Computed values

crystal & symmetry & system & method & result \\
\hline
Pt3SSe5 & P31m & sheet, 2 layers & PBE+D3(BJ) & average nearest-neighbor distance 2.470 angstrom; vertical distance between the top and bottom atoms 7.617 angstrom; average spacing between neighboring layers 4.965 angstrom \\
TiNbO$_4$ & No. 14 & (001)-oriented surface, 5.1 Å slab & PBE & average nearest-neighbor distance 1.891 angstrom; slab thickness d between the centres of the outermost atoms 4.119 angstrom; shortest interatomic distance 1.869 angstrom \\
hcp Ag & - & (11$\bar{2}$0)-oriented surface, 8.8 Å slab & PBE & average nearest-neighbor distance 2.855 angstrom; slab thickness d between the centres of the outermost atoms 7.150 angstrom; shortest interatomic distance 2.850 angstrom \\
Ta$_2$NbC$_3$ & No. 164 & (10$\bar{1}$0)-oriented surface, 8.1 Å slab & LDA & average nearest-neighbor distance 2.061 angstrom; slab thickness d between the centres of the outermost atoms 6.900 angstrom; shortest interatomic distance 1.982 angstrom \\
InPN$_2$ & No. 156 & freestanding sheet, 1-layer & PBE+D3(BJ) & average nearest-neighbor distance 1.810 angstrom; vertical distance between the top and bottom atoms 3.764 angstrom; a 2.973 angstrom \\
PdAg$_2$ & No. 12 & (100)-oriented surface, 9.2 Å slab & PBEsol & average nearest-neighbor distance 2.769 angstrom; slab thickness d between the centres of the outermost atoms 7.008 angstrom; shortest interatomic distance 2.744 angstrom \\
MoReS$_4$ & No. 12 & freestanding sheet, 1-layer & PBE+D3(BJ) & average nearest-neighbor distance 2.391 angstrom; vertical distance between the top and bottom atoms 3.304 angstrom; a 3.101 angstrom; unit-cell edge length b 5.494 angstrom \\
Zr$_2$Si & No. 140 & (101)-oriented surface, 8.2 Å slab & PBEsol & average nearest-neighbor distance 2.708 angstrom; slab thickness d between the centres of the outermost atoms 6.648 angstrom; shortest interatomic distance 2.607 angstrom \\